Simulation summary

We ran r²SCAN + spin-orbit coupling on GaSiF5 (Immm) and found that its energy separation of the spin-split valence bands is 0.00 meV, its spin-splitting parameter α of the valence band is 0.00 eV Å, its CB spin splitting is 0.00 meV and its spin-splitting strength α in the conduction band is 0.00 eV Å.
We ran r²SCAN + spin-orbit coupling on SrBi2S4 (Cmcm) and found that its energy separation of the spin-split valence bands is 0.00 meV, its spin-splitting parameter α of the valence band is 0.00 eV Å, its CB spin splitting is 0.00 meV and its spin-splitting strength α in the conduction band is 0.00 eV Å.
When K2GeSeS2 (C2/m) is calculated with r²SCAN + spin-orbit coupling, the energy separation of the spin-split valence bands is 0.00 meV, the spin-splitting parameter α of the valence band is 0.00 eV Å, the CB spin splitting is 0.00 meV and the spin-splitting strength α in the conduction band is 0.00 eV Å.
When BaAl4Te7 (Pc) is calculated with r²SCAN + spin-orbit coupling, the energy separation of the spin-split valence bands is 15 meV, the spin-splitting parameter α of the valence band is 0.26 eV Å, the CB spin splitting is 0.00 meV and the spin-splitting strength α in the conduction band is 0.30 eV Å.